Computed values

| Crystal | Symmetry | Case | Functional | Average DOS within approximately ±0.4 eV of the Fermi level [states/eV per atom] |
|---|---|---|---|---|
| IrSn | #164 | W-on-Sn substitution (W_{Sn}), 1 in 18 | HISS | 0.309 |
| HgPo | Fm-3m | - | OFR2 | 0.556 |